Calculated properties

WV3TiTa in R3m | HSE06 | calculated electronic band gap: 0.00 eV
trivanadium tetrasulfide in P63/m, Mo dopant on a vanadium site (Mo_V), sublattice concentration 1/12 | HSE06 | substitution energy E_sub: 0.65 eV
CrSc2C2 in C2/m | LDA (remark: doubtful: it includes the strain energy of another functional's geometry) | ΔE_f: -0.45 eV atom⁻¹
MgZn2S3 in I-4m2, (100) surface, 5.8 Å film | PBEsol | CBM depth below vacuum: 3.48 eV
Pd3Pt4Ru(100) slab in I4/mmm, film thickness 3.9 Å | PBEsol | work function Φ: 5.53 eV
ZnCu4La5(110) slab in P4/mmm, film thickness 5.1 Å | r2SCAN | surface energy σ: 0.82 J m-2
Ni5Ir in Amm2, neutral missing Ir atom (VIr), in the nickel-rich limit, using a cell of 36 atoms | MS-B86bl (remark: doubtful: it includes the strain energy of another functional's geometry) | E_form: 1.82 eV
Fe5B2(100) slab in Cmmm, film thickness 5.8 Å | AM05 (remark: doubtful: it includes the strain energy of another functional's geometry) | surface energy σ: 3.43 J m-2
CuMo5Nb6(001) slab in Immm, film thickness 6.7 Å | r²SCAN+SOC (remark: doubtful: it includes the strain energy of another functional's geometry) | surface energy σ: 2.88 J m-2
Mo4WSi3(101) slab in I4/mcm, film thickness 6.6 Å | r²SCAN+SOC (remark: doubtful: it includes the strain energy of another functional's geometry) | surface energy σ: 2.44 J m-2
LiYF4 in I41/a, (101) surface, 9.3 Å film | r²SCAN+rVV10 (remark: doubtful: the cell's symmetry or starting geometry may have kept it from a lower structure) | ionization energy: 8.46 eV
ZrHf5C3N3 in Amm2, neutral Zr on the Hf site (ZrHf) (next to 4 C and 2 N), 24-atom supercell, referenced to the pure elements | PBEsol | E_form: 0.09 eV
ReB2-type ruthenium diboride(11-20) slab, film thickness 8.7 Å | r2SCAN | average nearest-neighbor distance: 1.907 Å | z_max − z_min of the slab's atomic positions: 7.135 Å | shortest interatomic contact: 1.712 Å
ZnPt4Sc5 in P4/mmm, Pd dopant on a Pt site (PdPt) (next to 5 Pt, 8 Sc and 1 Zn), sublattice concentration 1/16 | MACE-MPA-0 (machine-learned potential) | substitution energy E_sub: 0.61 eV
nickel phosphorus triselenide in C2/m, 2D form, 1 monolayer | GAM (remark: not the ground state) | work function Φ: 4.92 eV
TiSbTe(001) slab in Immm, film thickness 12.9 Å | r²SCAN+SOC (remark: doubtful: it includes the strain energy of another functional's geometry) | surface energy σ: 1.38 J m-2
HfAg2BaSe4(010) slab in I222, film thickness 11.4 Å | sX-LDA | ionization energy: 6.32 eV
Ti3Ta4NbC4 in P3m1, Sc substituting for Ti (site 1 of 3), 8.33% Sc | r2SCAN | cell length a: 3.097 Å | c lattice constant: 19.80 Å | average nearest-neighbor distance at the 3-coordinate dopant site: 2.259 Å | ΔV/V (per-atom volumes): 0.740 %
Cu2HgSiS4 in Pmn21, Cr substituting for Si, 1 in 4 | r²SCAN+rVV10 (remark: doubtful: it includes the strain energy of another functional's geometry) | substitution energy E_sub: 0.43 eV
PdCa3Ba, (10-10) thin film, ~14 Å thick, indexed on the ordered crystal's axes, outermost Ba replaced by Sr | PBEsol | work function Φ: 2.73 eV
CrVCl4I2 in C2/m | optPBE-vdW (remark: not the ground state; doubtful: the cell and its end members may not have kept one structure) | energy of mixing ΔE_mix (reference states: VCl2I and CrCl2I, both in space group Cmcm): 17.32 meV per atom
theta-CuAl2 in I4/mcm | PBEsol | calculated electronic band gap: 0.00 eV [experimental value: band gap 0 eV (CuAl2 type, a metal, no gap)]
Rh2YAs2 in P4/nmm, neutral missing Rh atom (VRh) (5-fold site), calculated in a cell of 30 atoms | PBEsol | average DOS within approximately ±0.4 eV of the Fermi level: 0.525 states/eV per atom
InAuZr(11-20) slab in P63mc, film thickness 6.9 Å | PBEsol | surface energy σ: 1.64 J m-2